{"formula": "Ca₂Pd₇GaP₃", "sg": "I-4m2, No. 119", "case": "neutral antisite Ca on the Pd sublattice (Ca(Pd)) (site 3 of 4), calculated in a cell of 26 atoms", "xc": "r2SCAN", "density of states within about 0.4 eV of the Fermi energy [states/eV per atom]": 0.378}
{"formula": "Ta2Pd9Ni", "sg": "P4/mmm", "case": "neutral Ta-on-Ni antisite, 48-atom cell", "xc": "r2SCAN", "density of states within about 0.4 eV of the Fermi energy [states/eV per atom]": 0.569, "spin polarization near EF [%]": -17.24, "total spin moment per cell [μB]": 2.971, "largest local spin magnetic moment μ_spin [μB]": 0.960}
{"formula": "La2Cu2Ga", "sg": "P4/mbm", "case": "In substituting for Ga, 1 in 6", "xc": "PBEsol", "density of states within about 0.4 eV of the Fermi energy [states/eV per atom]": 0.755}
{"formula": "ZnIn₂", "sg": "Fm-3m, No. 225", "case": "Ge incorporated on the In sublattice (Ge(In)), 1/16 substitution", "xc": "r2SCAN", "remark": "doubtful", "density of states within about 0.4 eV of the Fermi energy [states/eV per atom]": 0.303}